Al(Me-amd)Cl2(ads) → AlCl2(ads) + Me-amd(ads) on RhAl(110) (Al/Rh-terminated), Me-amd: N,N'-dimethylacetamidinate / RPBE//rev-vdW-DF2 (remark: this method puts whole depositions too far uphill) / ΔE of reaction with adsorbates at infinite separation: -0.11 eV
otherwise clean (2×1)-Si(001) with a lone Ge atom right below the active site, reaction SiH2Cl* → SiHCl* + H* (decomposition of an adsorbed fragment; the group's H moves to a surface Si atom that is three or more bonds from its site, and its Si atom bonds to a surface Si atom that is two bonds from its site) at the two atoms of one dimer (Si-SiH2Cl and Si-Cl), slab model with a 2.36 nm² lateral cell / RPBE//r2SCAN+rVV10 (remark: not checked against measurements; a bare dimer is flat rather than buckled in some state) / reaction energy: -0.28 eV / reaction energy to the product at the most stable site found: -0.70 eV
bare Cu(111) slab, reaction Si(nBu)(OH)3 → Si(nBu)(OH)2* + OH* (Si(nBu)(OH)3 = butyltrihydroxysilane), 0.88 nm² of surface per supercell / optB88-vdW//r2SCAN+rVV10 (remark: not checked against measurements) / reaction energy with the products still adsorbed and the surface annealed, referenced to the separated reactants: 0.10 eV
surface reaction SiH2OH_ads → SiHOH_ads + H_ads on single-crystal Ru(10-11) / optB88-vdW//rev-vdW-DF2 (remark: not checked against measurements) / ΔE of reaction with adsorbates at infinite separation: -0.32 eV
reaction Mo((CH3)3CN)Cl* → MoCl* + (CH3)3CN* on Mo(110) / r2SCAN+rVV10//rev-vdW-DF2 (remark: this method puts whole depositions too far uphill) / ΔE of reaction with adsorbates at infinite separation: -0.04 eV
Langmuir–Hinshelwood step WOCl4* + AlH3* → AlH3Cl* + WOCl3* on W(110) / r2SCAN+rVV10//rev-vdW-DF2 (remark: this method puts whole depositions too far uphill) / ΔE of reaction with adsorbates at infinite separation: -1.25 eV
amorphous HfO2 with 6.7 OH/nm², reaction [C4H9S]* + HfCp(NMe2)3 → NMe2* + [C4H9S]Hf(C5H5)(NMe2)2 (HfCp(NMe2)3 = (cyclopentadienyl)tris(dimethylamido)hafnium) at a full inhibitor layer of butanethiol (bound by BuSH + OH* → C4H9S* + H2O; 3.3 per nm²), 1.19 nm² of surface per supercell / ωB97M-V//r2SCAN+rVV10 (remark: not checked against measurements; one patch of a glass that a learned potential made) / ΔEr for forming the adsorbed products from the non-interacting reactants: -0.57 eV / reaction energy to the fully separated products, referenced to the separated reactants: 0.04 eV
amorphous TiO2 with 4.1 OH/nm², reaction Ru(tmm)(CO)3 → Ru(tmm)(CO)2* + CO (Ru(tmm)(CO)3 = tricarbonyl(trimethylenemethane)ruthenium) at a full inhibitor layer of 3-hexyne (bound by hexyne + H* → C6H11*; 2.7 per nm²), 1.46 nm² of surface per supercell / optB88-vdW//r2SCAN+rVV10 (remark: not checked against measurements; one patch of a glass that a learned potential made) / ΔEr for forming the adsorbed products from the non-interacting reactants: 1.53 eV / reaction energy to the fully separated products, referenced to the separated reactants: 1.86 eV
bare Co(0001) slab, reaction MoOF4 → MoOF3* + F*, 0.84 nm² of surface per supercell / RPBE//r2SCAN+rVV10 (remark: not checked against measurements) / reaction energy with the products still adsorbed and the surface annealed, referenced to the separated reactants: -0.08 eV
bare β-Si3N4(0001), reaction Hf(NMe2)4 → Hf(NMe2)3* + NMe2* (dissociative adsorption), slab model with a 1.50 nm² lateral cell / HSE06-D3(BJ)//r2SCAN+rVV10 (remark: not checked against measurements; other bonds change too) / reaction energy relative to the separated reactants: -6.29 eV
amorphous SiO2 with 4.1 OH/nm², reaction O-H* + Hf(NEtMe)4 → O-Hf(NEtMe)3* + HNEtMe (Hf(NEtMe)4 = tetrakis(ethylmethylamido)hafnium) at a full inhibitor layer of (dimethylamino)trimethylsilane (bound by SiMe3(NMe2) + H* → SiC3H9* + C2H7N; 2.8 per nm²), less one molecule per cell,, 1.45 nm² of surface per supercell / ωB97M-V//r2SCAN+rVV10 (remark: not checked against measurements; one patch of a glass that a learned potential made; the slab has a lower form) / ΔEr for forming the adsorbed products from the non-interacting reactants: -2.04 eV / reaction energy to the fully separated products, referenced to the separated reactants: -1.11 eV
SiH4(ads) → SiH3(ads) + H(ads) on hexagonal MoSi2(10-11) (Si termination) / RPBE//rev-vdW-DF2 (remark: not checked against measurements) / ΔE of reaction with adsorbates at infinite separation: -0.69 eV
otherwise H-covered Si(001)-2×1, reaction PH2* + H* → PH* + H2(g) (elimination from an adsorbed fragment; the group's H leaves with the other site's H, and its P atom bonds to that site) at neighbouring atoms of two dimers in one row (Si-PH2 and Si-H), 2.36 nm² cell / r2SCAN+rVV10 (remark: not checked against measurements) / net reaction energy to the desorbed, separated products: 1.61 eV / ΔE(ads. products), pre-desorption reaction energy: 1.56 eV / energy cost of desorbing the gaseous product from the surface: 0.05 eV
CH2C(C)O* + O* -> CHC(C)O* + OH* on Rh (211) / RPBE//rev-vdW-DF2 (remark: not checked against measurements) / ΔE of reaction with adsorbates at infinite separation: -0.16 eV
reaction Al(iPr-amd)(C2H5)* → Al(iPr-amd)* + C2H5* on Al/Co-terminated CoAl(110), iPr-amd: N,N'-diisopropylacetamidinate / optB88-vdW//rev-vdW-DF2 (remark: this method puts whole depositions too far uphill) / ΔE of reaction with adsorbates at infinite separation: -0.25 eV
Ir(C2H5)(CO)3* + H* -> Ir(CO)3* + C2H6* on Ir (111) / optB88-vdW//rev-vdW-DF2 (remark: this method puts whole depositions too far uphill; a ligand is bound by another atom than usual) / ΔE of reaction with adsorbates at infinite separation: -0.03 eV
amorphous Al2O3 with 7.2 OH/nm², reaction HfCl4 → HfCl3* + Cl*, 1.11 nm² of surface per supercell / r2SCAN+rVV10 (remark: not checked against measurements; one patch of a glass that a learned potential made; other bonds change too; the product is barely a minimum; the slab has a lower form) / ΔEr for forming the adsorbed products from the non-interacting reactants: -2.44 eV
Ti(NH)Br2* fragmentation step giving TiBr2* + NH* on a TiN(100) slab with an N/Ti mixed termination / rev-vdW-DF2 (remark: this method puts whole depositions too far uphill) / ΔE of reaction with adsorbates at infinite separation: 2.00 eV
the reaction cyclo[CH(SiCl)CHCHCHCH]* → (Cp)* + SiCl* on Si/Ti-terminated C54-TiSi2(131) (axes a < b < c) / RPBE//rev-vdW-DF2 (remark: not checked against measurements) / ΔE of reaction with adsorbates at infinite separation: -1.38 eV
reaction HfH* → Hf* + H* on the Hf/N-terminated HfN(100) surface / rev-vdW-DF2 (remark: this method puts whole depositions too far uphill; the program warned about an electronic state) / ΔE of reaction with adsorbates at infinite separation: 0.68 eV
native copper oxide modeled as Cu2O(100) with 5.6 bridging OH nm⁻², reaction C3H9OSi* + H* → C3H10OSi at a full inhibitor layer of (dimethylamino)trimethylsilane (bound by SiMe3(NMe2) + H* → SiC3H9* + C2H7N; 2.8 per nm²), 1.43 nm² of surface per supercell / r2SCAN+rVV10 (remark: this method missed its lab check on layers' densities and losses) / reaction energy ΔE, products in the adsorbed state: 1.89 eV / ΔEr (gaseous product desorbed): 3.06 eV / reaction energy for desorption of the gaseous product: 1.17 eV
the reaction TiI2* + H* → TiI* + HI* on Al-terminated γ-TiAl(110) / RPBE//rev-vdW-DF2 (remark: this method puts whole depositions too far uphill; may include the slab's own magnetism) / ΔE of reaction with adsorbates at infinite separation: 2.15 eV
reaction Ni(tmeda)Cl* + Al(C2H5)3Cl* → Ni(tmeda)(C2H5)Cl* + Al(C2H5)2Cl* on Al/Ni-terminated NiAl(110), tmeda: tetramethylethylenediamine / rev-vdW-DF2 (remark: this method puts whole depositions too far uphill) / ΔE of reaction with adsorbates at infinite separation: 0.36 eV
elementary step *Al(CH3CH(CH2)CH3)2Br → *Al(CH3CH(CH2)CH3)Br + *CH3CH(CH2)CH3 over the Al-terminated Al3Ti (110) facet / rev-vdW-DF2 (remark: this method puts whole depositions too far uphill) / ΔE of reaction with adsorbates at infinite separation: -0.28 eV